DFT results

Y2GaSi2 [Immm], (100) surface, 4.0 Å film by r2SCAN+D3(BJ) -> E_surf 1.4 J/m^2
Ca2HfO4 [Pbam], (100) face, 11.4 Å film by GGA-PBEsol -> E_surf 1.4 J/m^2
LaNb2Al4 [I4/mmm], (100) face, 14.0 Å film by SG4 (remark: doubtful: it includes the strain energy of another functional's geometry) -> E_surf 1.8 J/m^2
Ag2Zn2Sn [P4/mbm], (100) face, 3.9 Å film by HSE (remark: doubtful: it includes the strain energy of another functional's geometry) -> E_surf 0.7 J/m^2
Ti2Al [P-62m], (10-10) face, 4.3 Å film by r²SCAN -> E_surf 1.8 J/m^2
YZn2Ge2 [Cmcm], (110) face, 7.8 Å film by GGA-PBEsol -> E_surf 1.2 J/m^2
Rb2Te5 [C2/m], (001) face, 5.1 Å film by GGA-PBEsol -> E_surf 0.2 J/m^2
YMnAu4 [P4/mmm], (110) face, 5.0 Å film by r²SCAN -> E_surf 0.9 J/m^2
PtAu4Ag4 [I4/mmm], (001) face, 6.2 Å film by GGA-PBEsol -> E_surf 1.3 J/m^2
La4YGa5 [P4/mmm], (101) face, 3.6 Å film by GGA-PBEsol -> E_surf 1.2 J/m^2
K2NaCdF6 [I4/m], (100) face, 9.0 Å film by r²SCAN -> E_surf 0.4 J/m^2
Li4ZnN2 [R-3m], (11-20) face, 7.2 Å film by GGA-PBEsol -> E_surf 0.8 J/m^2
half-Heusler YbPdBi, (110) face, 4.7 Å film by r²SCAN -> E_surf 0.9 J/m^2
VCr2Mn3 [P4/mmm], (110) face, 9.9 Å film by HSE (remark: doubtful: it includes the strain energy of another functional's geometry) -> E_surf 3.4 J/m^2
ZrRh3Ge2 [P63/mmc], (10-10) face, 11.0 Å film by MACE-MPA-0 (machine-learned potential) -> E_surf 1.7 J/m^2
Ag5Al [Cmmm], (010) face, 18.1 Å film by r2SCAN+D4 -> E_surf 1.3 J/m^2
Nb5Pd4Au [P4/mmm], (110) face, 5.9 Å film by DFT-LDA (remark: doubtful: it includes the strain energy of another functional's geometry) -> E_surf 2.6 J/m^2
ordered ScP0.5As0.5 [R-3m], (11-20) face, 7.5 Å film by MACE-MPA-0 (machine-learned potential) -> E_surf 1.4 J/m^2
VCo3Ni3 [P63/m], (0001) face, 10.0 Å film by r²SCAN (remark: doubtful) -> E_surf 2.4 J/m^2
CoNi5Zn6 [Cmmm], (010) face, 17.4 Å film by SOGGA (remark: doubtful: it includes the strain energy of another functional's geometry) -> E_surf 2.0 J/m^2
CuSn2 [Fm-3m], (110) face, 11.3 Å film by DFT-LDA (remark: doubtful: it includes the strain energy of another functional's geometry) -> E_surf 0.7 J/m^2
ordered Hg0.2Zn0.8S0.8Se0.2 [Imm2], (100) face, 3.9 Å film by r²SCAN -> E_surf 0.4 J/m^2
Ti4AgAl5 [P4/mmm], (110) surface, 8.0 Å film by GGA-PBEsol -> E_surf 1.7 J/m^2
Mo3Cr4 [I4/mmm], (110) face, 10.5 Å film by HISS (remark: doubtful: it includes the strain energy of another functional's geometry) -> E_surf 3.5 J/m^2
Y2ScAlO6 [P21/c], (010) face, 5.5 Å film by HSE -> E_surf 1.4 J/m^2
Ti3Au5 [P4/mmm], (110) face, 4.8 Å film by r²SCAN -> E_surf 1.2 J/m^2
sodium aurate [Cmcm], (100) face, 3.6 Å film by HSE -> E_surf 0.2 J/m^2
FeCo3Ge [Cmcm], (110) face, 7.6 Å film by SevenNet-l3i5 (machine-learned potential) -> E_surf 2.0 J/m^2
TaMoN [P4/nmm], (110) face, 8.7 Å film by r²SCAN -> E_surf 2.6 J/m^2
MgPt2Si2 [C2/m], (100) face, 9.9 Å film by GGA-PBEsol -> E_surf 1.5 J/m^2
D019 Fe3Ge [P63/mmc], (10-11) surface, 9.0 Å film by GGA-PBEsol -> E_surf 2.3 J/m^2
Y3PdZn3Ge2 [P-62m], (10-10) face, 17.8 Å film by r²SCAN -> E_surf 1.4 J/m^2